Calculations on Li2TeS3(001) (space group P2_1/c) (7.7 Å film) with rMS-RPBEl yield an electron affinity of 4.13 eV.
With DFT-r2SCAN, we obtain for the (10-10) surface of In2S (space group P31m) (22.8 Å film) an electron affinity of 3.59 eV.
Calculations on MgHgTe2(100) (space group Pmn2_1) (9.2 Å film) with SCAN+rVV10 yield an electron affinity of 3.97 eV.
With DFT (LDA), we obtain for AgSnInSe3(010) (space group Cmcm) (13.4 Å film) an electron affinity of 4.36 eV.
With DFT-r2SCAN, we obtain for the (100) surface of KPbF2Br (space group Cmcm) (11.9 Å film) an electron affinity of 2.02 eV.
Calculations on the (010) surface of KO3I (space group P21/m) (9.6 Å film) with DFT-PBEsol yield an electron affinity of 3.05 eV.
Calculations on the (100) surface of YCuOSe (space group P4/nmm) (9.6 Å film) with DFT-HSE06 yield an electron affinity of 2.49 eV.
With GAM, we obtain for Ag3GeS4(110) (space group Pmn2_1) (10.2 Å film) an electron affinity of 5.83 eV.
Calculations on InGaNSb(100) (space group Pmn2_1) (11.5 Å film) with GAM yield an electron affinity of 4.22 eV.
With DFT-r2SCAN, we obtain for Cs2ThCl6(111) (space group Fm-3m) (18.5 Å film) an electron affinity of 2.06 eV.
Calculations on the (100) surface of MgGaAs (space group C2) (14.8 Å film) with HSE12s yield an electron affinity of 4.20 eV.
With LAK, we obtain for Ge3SeTe2(11-20) (space group P3m1) (8.2 Å film) an electron affinity of 3.98 eV.